Formula & System & Theory & Remark & Excess potential energy ΔE_pot over the pristine lattice at the trajectory's highest-energy snapshot [eV] \\
\hline
Si3N4 & recoiling Si atom, β-Si3N4 structure, bonded to 4 N, 182-atom cell at 0 K, kicked along [-0.9 -0.1 1 -0.09], 56° from pointing at a bonded neighbour, on a line that passes 1.3 Å from the N atom 3.0 Å ahead, one trajectory after a recoil of 81 eV & r2SCAN & not checked against measurements & 55.94 \\